Simulation summary

At the rev-vdW-DF2 level, SnSbSe (Pnna) shows an electron effective mass of 0.20 mₑ. According to SCAN+rVV10, Sc2Se2Te (Immm) (-1% biaxial strain in the (001) plane) has an electron effective mass of 0.54 mₑ. At the MN12-L level, MgWN2 (P63/mmc) (+2% biaxial strain in the (0001) plane, other dimensions held) shows an electron effective mass of 0.45 mₑ. At the r2SCAN meta-GGA level, GaB$_{4}$As$_{3}$PSb (No. 1) (remark: doubtful) shows an electron effective mass of 0.30 mₑ. According to mTASK, In2CrO6 (I-42m) has an electron effective mass of 1.52 mₑ. At the mBJ level, BaHfAsPO$_{8}$ (No. 8) ((100) in-plane biaxial strain of +2.4%, no out-of-plane cell relaxation) (remark: doubtful) shows an electron effective mass of 1.34 mₑ. According to r2SCAN meta-GGA, NaAcPb2S4 (Cmme) (remark: doubtful) has an electron effective mass of 0.25 mₑ. At the r2SCAN+D3(BJ) level, Hf$_{2}$PtSe$_{4}$Te$_{2}$ (No. 8) shows an electron effective mass of 0.82 mₑ. At the mTASK level, cotunnite (PbCl$_{2}$) (No. 62) (+2.25% shear, axes [010] and [100]) shows an electron effective mass of 0.90 mₑ. According to GGA-PBEsol, cubic BaSnO3 (Pm-3m) has an electron effective mass of 0.16 mₑ. When BaSnO3 (cubic perovskite, Pm-3m) is measured, the electron mass is 0.19 m_e (film, 1.6e+19 carriers per cm³, at or below this carrier density). At the mBEEF level, C$_{24}$H$_{14}$N$_{2}$O$_{2}$S$_{2}$ (No. 14) (remark: doubtful) shows an electron effective mass of 5.20 mₑ. At the r2SCAN meta-GGA level, cubic pyrochlore Ca$_{2}$Ta$_{2}$O$_{7}$ (-1% equibiaxial strain in (001)) shows an electron effective mass of 0.70 mₑ.